Simulation summary

a mean-field microkinetic model on r2SCAN+rVV10//rev-vdW-DF2 (worse than guessing on published processes) predicts that the PtCl2(CO)2–purge–SiH4–purge–H2–purge sequence for thermal ALD of PtSi on the Si-terminated PtSi(011) substrate (lattice constants b < a < c) (doses: 10 Pa for 2 s then 100 Pa for 10 s then 100 Pa for 10 s, with 5 s purges) (remark: this model missed its lab check; growth from the precursor alone may be false; the model has no sink for the precursor's carbon, so any that stays limits growth; some by-products' volatility is assumed; saturation is unsure, as dense layers rebuild the surface; self-limited growth; the amount may depend on the film's assumed reach) has a net Pt growth per cycle (400 °C) of 18 atoms/nm² and a net Si growth per cycle (400 °C) of 18 atoms/nm².